Simulation summary

With r2SCAN, we obtain for Mg2ScO4 [I4/mmm] a density of 3.045 g/cm³, a mean NN distance of 1.928 angstrom, an a of 3.997 angstrom, a c-axis lattice parameter of 10.76 angstrom and an average Sc-site bond length (6 nearest neighbors) of 2.022 angstrom.
With r2SCAN+D3(BJ)-ATM, we obtain for C10H2CuF12O4 [P-1] (at 4 GPa) a maximum site-projected spin moment of 0.660 Bohr magnetons.
With r2SCAN, we obtain for NdSF [P4/nmm] a formation enthalpy of -3.39 eV atom⁻¹.
Calculations on CoRhCl₆ [#148] with r2SCAN yield a mean atomic volume of 20.3 Å³ per atom.